Computed values

With r2SCAN+rVV10, for the best-conducting or the mean polarisation, we obtain for cubic yttrium cadmium telluride Y₄CdTe₃ in Pm3̄m an energy of the lowest-lying plasmon mode for the most conducting or the mean polarization of 15.59 eV.
Calculations on BaThAsTe in R3m with r2SCAN+rVV10, for the best-conducting or the mean polarisation yield an energy of the lowest-lying plasmon mode for the most conducting or the mean polarization of 11.25 eV.
With r2SCAN+rVV10, for the best-conducting or the mean polarisation, we obtain for trigonal potassium titanium tantalum sulfide KTi₂TaS₆ in P3̄1m an energy of the lowest-lying plasmon mode for the most conducting or the mean polarization of 0.99 eV.
Calculations on tetragonal Mg-Sn compound MgSn₂ in I4₁/amd with r2SCAN, for the best-conducting or the mean polarisation yield an energy of the lowest-lying plasmon mode for the most conducting or the mean polarization of 14.06 eV.
Calculations on LuHfN2 in I41/amd with r2SCAN, for the best-conducting or the mean polarisation yield an energy of the lowest-lying plasmon mode for the most conducting or the mean polarization of 2.51 eV.
Calculations on orthorhombic sodium lithium nickel nitride NaLi₂Ni₂N₂ in Cmmm with r2SCAN+rVV10, for the best-conducting or the mean polarisation yield an energy of the lowest-lying plasmon mode for the most conducting or the mean polarization of 4.41 eV.
Calculations on tetragonal Pd-Cu-Al compound PdCuAl₄ in P4/mmm with r2SCAN, for the best-conducting or the mean polarisation yield an energy of the lowest-lying plasmon mode for the most conducting or the mean polarization of 16.43 eV.
With PBEsol, for the best-conducting or the mean polarisation, we obtain for tetragonal Sr-Cd-Tl compound SrCdTl₂ in P4/mmm (wavelength: 532, thickness: 10) an energy of the lowest-lying plasmon mode for the most conducting or the mean polarization of 9.49 eV.